Calculated properties

When the band of the bend of OH bonded to two Zn (mixed with the bend of OH bonded to Ga and In; the lower in wavenumber of 2 such; one mode per cell) at the reacting site after the step O-H* + O-WF5* → (O)2WF4* + HF (earlier: WF6 binds at O-H and loses F as HF) on amorphous InGaZnO4 with a surface OH density of 6.9 nm⁻² (1.2 nm² surface cell) is calculated with GGA-PBEsol (remark: not checked against measurements; one small patch, and a learned potential made the glass; the product may have lower forms; rough, from few k-points), the total in-plane IR intensity per cell (both components added) is 13 km/mol.
When the gas-phase dissociative electron attachment e⁻ + FeCp(SiH3)(CO)2 → Fe(SiH3)(CO)2⁻ (rearranged) + Cp is calculated with r2SCAN-D4//ωB97X-D3(BJ) (remark: not checked against measurements; the double hybrid and the other functionals disagree), the thermochemical threshold Eth(0 K) is 2.28 eV.
We ran r²SCAN on an O atom (bonded to 1 In and 2 Ga; 1.75 Å from the defect) at interstitial H (charge -1; as a hydroxyl; nearest metals Ga at 2.3 Å, Ga at 2.3 Å, Ga at 2.7 Å, In at 2.8 Å and In at 2.9 Å) in amorphous In-Ga-Zn oxide (In:Ga:Zn = 2:3:1) (remark: not checked against measurements; a learned potential made the glass; metals trap two of the electrons, and in HSE06 such forms are almost never as stable as charge +1; without the cell's charged background, about 0.2 eV higher per unit of positive charge; with the core hole its sign may differ) and found that its initial-state O 1s core-level binding energy shift relative to the O average in the defect-free film is 0.33 eV and its initial-state ΔBE(O 1s) vs. the same atom without the defect is 0.15 eV.
When one Kr atom in amorphous phase of TiSi2O6 is calculated with rev-vdW-DF2 on r2SCAN+rVV10 geometries (remark: not checked against measurements; a learned potential made the glass), the median permeation activation energy EP (5 cells, maximum along the most favorable pathway through the glass, measured from the free gas) is 2.00 eV.
When a C interstitial defect in corundum (Al2O3) (charge state -2) is calculated with GGA-PBEsol, the d(C–Al) for the 3rd nearest Al atom is 1.98 Å, the C–Al stretching force constant for the 3rd nearest Al atom is 8.4 eV/Å², the separation between carbon and its 4th closest neighboring aluminum atom is 1.98 Å and the bond-stretching force constant k between C and its 4th closest Al atom is 7.0 eV/Å².
We ran HISS on a Si dangling bond (backed by three C) with added S near the interface of nitrided SiO2 on the polar faces of 4H-SiC (0.7 Å into the 4H-SiC from interface 1, the Si face, (0001), of 4H-SiC against nitrided SiO2) (remark: one site in one model; the site was built around H, so may be tight; a lower structure may be missing; its depth differs with its charge; not checked against measurements) and found that its passivation reaction energy (negative if exothermic) exchanging atoms with orthorhombic S8 (Fermi level at mid-gap of 4H-SiC) is -0.52 eV and its passivation reaction energy (negative if exothermic) from H2S, releasing H2 (Fermi level at mid-gap of 4H-SiC) is -0.03 eV.
We ran binary-encounter-Bethe (BEB) theory on G0W0 levels//ωB97X-D3(BJ) on gaseous Me2C=CH2 (name: isobutene) (remark: not checked against measurements) and found that its electron-impact TICS at 70 eV is 11.2 Å², its electron-impact TICS at 100 eV is 10.8 Å², its electron-impact TICS at 200 eV is 8.50 Å², its electron-impact TICS at 500 eV is 4.94 Å² and its electron-impact TICS at 1000 eV is 2.98 Å².
We ran r2SCAN ΔSCF on r2SCAN+rVV10 geometries on an F atom (bonded to Xe) of intact adsorbed XeF2 on fluorinated (-111) surface of monoclinic HfO2 with 18.3 F atoms per nm² (adsorbed at an areal density of 0.76/nm²) (remark: not checked against measurements; the surface is metastable, as it has a lower form; a bond of the surface opens; less sure, as electrons probably drifted into a level that the hole pulls down) and found that its F 1s XPS chemical shift referenced to the F atom bonded to Xe in the free XeF2 molecule is 0.85 eV and its core-hole screening part of the F 1s CLS relative to F bonded to Xe in an isolated XeF2 molecule is -1.52 eV.
When the aqueous cleavage of the Si-O bond of SiH2(SiH3)-OH (a cluster model of silicon) by acid hydrolysis with H3O⁺ (associative attack at 1 molar etchant, with 3 more water molecules included explicitly) is calculated with PBE0-D3(BJ)/SMD//B3LYP-D4 (remark: this method missed its lab check; in ωB97M-V/SMD it lies below a neighboring minimum, so is no barrier from that side; probably too high, as the hydronium must stay beside the bond), the ΔG_TS1 referenced to the separate reactants (Si–O bond making and H transfer, T = 25 °C) is 37.9 kJ mol⁻¹ and the G_rel of transition state 2 (H transfer and Si–O bond rupture, 25 °C, zero at the isolated reactants) is 45.2 kJ mol⁻¹.
We ran LAK ΔSCF on r2SCAN geometries on an O atom (of a hydroxyl; neighbours In at 2.17 Å (which has 6 O), In at 2.23 Å (6 O); H at 0.986 Å; 0.99 Å from the defect) at interstitial H (charge -1; as a hydroxyl; nearest metals Zn at 2.5 Å, In at 2.6 Å, In at 2.6 Å, Zn at 2.7 Å and In at 2.9 Å) in amorphous ternary oxide containing indium and zinc in a mole ratio of 2 to 1 (remark: a learned potential made the glass; it may ionize in a larger cell; metals trap two of the electrons, and in HSE06 such forms are almost never as stable as charge +1; includes a lasting rearrangement of the glass; without the cell's charged background, about 0.2 eV higher per unit of positive charge) and found that its core-electron binding energy shift ΔCEBE of O 1s from the O mean in the defect-free film is 1.33 eV.
We ran HSE06 on r2SCAN geometries on an O atom (bonded to 3 Ga; 2.98 Å from the defect) at an O vacancy (charge +2; the missing O was bonded to 4 Ga; nearest metals Ga at 2.2 Å, Ga at 2.3 Å, Ga at 3.1 Å, Ga at 3.1 Å and Ga at 3.1 Å) in amorphous ternary oxide containing indium and gallium in a mole ratio of 1 to 5 (remark: such values missed their lab check; a learned potential made the glass; includes a lasting rearrangement of the glass) and found that its NQCC C_Q for ¹⁷O is 6.43 MHz.
We ran r2SCAN+rVV10 on a free-standing (001) film of 6 cation layers cut from α-PbO2-type (Pbcn) SnO2 (indexed on a 4.7 × 5.7 × 5.2 Å cell, 2×1 cell, with 3 HF taken up on each face per 54 Å² cell) (remark: not checked against measurements) and found that its average net cation charge from Bader analysis in cation layer 1 from the surface, mean of both surfaces is 2.60 e, its average net cation charge from Bader analysis in cation layer 2 from the surface, mean of both surfaces is 2.59 e and its average net cation charge from Bader analysis in cation layer 3 from the surface, mean of both surfaces is 2.59 e.
We ran r2SCAN on r2SCAN+rVV10 geometries on a surface O atom (bonded to 2 Ti, and to Mo of the adsorbate; 1.1 Å below the adsorbate-free surface's top heavy atom) beside the adsorbed product of the step O-H* + MoO2Cl2 → O-MoO2Cl* + HCl on hydroxylated anatase TiO2(001) at a terminal OH coverage of 4.7 nm⁻² (adsorbed at an areal density of 0.78/nm²) (remark: the real surface's full reconstruction is left out; the product may have lower forms) and found that its Bader effective charge of oxygen in the ground state is -1.09 e and its QTAIM charge of O in the presence of the core hole, including the hole's charge is -0.72 e.
We ran DD-PBE0 on HSE06 geometries on Y substituting for La neighboring a H interstitial defect in A-La2O3 (charge 0, spin 1/2, about Cs symmetry, nucleus: O with 4 La at 2.35 to 2.43 Å and 1 H at 2.48 Å, 2.48 Å from the atom with the most spin) (remark: this charge is never the stable one) and found that its isotropic ¹⁷O hyperfine constant A_iso is -10.6 MHz, its anisotropic ¹⁷O hyperfine coupling constant b (A∥ = a + 2b) is -9.27 MHz, its electric quadrupole interaction constant eQV_zz/h of O-17 is -0.37 MHz and its net spin within the atom's Voronoi cell is 0.051 electrons.
We ran HSE on a Zr atom (bonded to 6 O at 2.12 to 2.27 Å; 2.1 Å from the defect's centre; 2.5 Å into the amorphous ZrO2 from the interface) at an O vacancy (charge -2; 1.9 Å into the amorphous ZrO2 from the interface) in a stack of amorphous ZrO2 on amorphous Al2O3 (remark: one small model of the interface; the atoms were relaxed in a higher electronic state) and found that its ground-state IAO charge of Zr is 1.34 e.
We ran GGA-PBEsol on the band of the antisymmetric C-H stretch of CH3 bonded to N (the 2nd highest in wavenumber of 3 such; 2 modes per cell) at the reacting site after the step Hf(NMe2)4 → Hf(NMe2)3* + NMe2* on Ru(0001), with a quarter layer of O in hcp hollows (2×2) (1.0 nm² cell) (remark: such values missed their lab check in r2SCAN+rVV10; the product may have lower forms) and found that its intensity-weighted band center in the harmonic approximation is 2925 cm^-1.
When WC (space group P-6m2) (WC-type structure, in shear on (10-10) along [0001], other stresses relaxed) is calculated with RPBE, the true stress in shear at 14.9% strain is 31.1 GPa, the true stress in shear at 16.2% strain is 30.6 GPa and the true stress in shear at 17.5% strain is 29.8 GPa.
We ran RPBE//rev-vdW-DF2 on TiI4* → TiI3* + I* over Al-terminated Al3Ti(110) in the presence of 7.1 CH3 per nm² (supercell area of 1.4 nm²) (remark: the layer has a lower arrangement that the search missed; the layer rearranges into a lower form than its reference; the search may have missed a lower arrangement of the layer; the layer is metastable; it binds differently on the clean surface) and found that its ΔETS relative to the clean surface (gas-phase reference for both) is 5.61 eV.
When a surface Ti atom (bonded to 8 Si, and to P of the adsorbate; level with the adsorbate-free surface's top heavy atom) beside reacted PCl3 (split into P (on Si and Ti) and 3 × Cl (on Ti)) on bare C54-TiSi2(001) (coverage 0.64 per nm²) is calculated with r2SCAN ΔSCF on r2SCAN+rVV10 geometries (remark: its lab check passed, but had no case like this; the thin slab distorts; the surface is metastable, as it has a lower form; its calibration, in a metal, may not carry over; other products may be lower), the Ti 2p3/2 core-level binding energy relative to EF (calibrated against one experimental peak) is 453.84 eV.
We ran DD-PBE0 on HSE06 geometries on B substituting for Al neighboring a N interstitial in wurtzite AlN (space group P63mc, No. 186) (spin-1/2 center with charge +2, near-Cs symmetry) and found that its spin population summed over all Al atoms is 0.09 electrons, its spin population summed over all B atoms is -0.01 electrons and its spin population summed over all N atoms is 0.92 electrons.
We ran r2SCAN+rVV10 with HSE06 band edges on Ir on Zn's site in ZnTe (space group F-43m) (remark: spin-orbit coupling matters here, and is left out; less sure for a partly filled d or f shell) and found that its (0/1+) defect level above the top of the valence band is 0.45 eV, its (0/1+) defect level below the bottom of the conduction band is 1.87 eV, its (1-/0) defect level above the top of the valence band is 1.35 eV and its (1-/0) defect level below the bottom of the conduction band is 0.97 eV.
When the formation of neutral [Pd(CH2N5)(OH)(H2O)2] and H⁺ from the [Pd(CH3N5)(OH)(H2O)2]⁺ cation in water (ligand, in any protonation state: 5-aminotetrazolate) is calculated with ωB97M-V/C-PCM//B3LYP-D4 with no outer waters and a literature proton hydration energy (remark: the same calculation in ωB97M-V/SMD missed its lab check), the pKa (25 °C) is 1.2.
We ran HSE on Al at a substitutional site neighboring S at a substitutional site in diamond-cubic Ge (space group Fd-3m, No. 227) (at the measured lattice, charge 0, spin 1/2, about C3v symmetry, nucleus: Al with 1 S at 2.41 Å and 3 Ge at 2.46 Å, part of the defect, 3.95 Å from the atom with the most spin) (remark: the cell is far too small for this state; sensitive to the k-mesh; the isotropic part lacks core polarization) and found that its ²⁷Al isotropic hyperfine coupling constant is 0.68 MHz and its ²⁷Al dipolar hyperfine coupling b (A∥ = a_iso + 2b) is 1.08 MHz.
We ran B3LYP-D4/C-PCM on the cleavage of the Ge-H bond of GeH2(SiH3)-H (a cluster model of SiGe) by HF with H3O⁺ in aqueous solution (3 additional explicit water molecules, 1 M preassociated etchant, direct pathway without adduct formation) (remark: this method missed its lab check; ωB97M-V's barriers for Ge and SiGe are far above those from measured etch rates) and found that its Gibbs free energy increase at 25 °C between the two points that define the ωB97M-V barrier is 132.3 kJ mol⁻¹.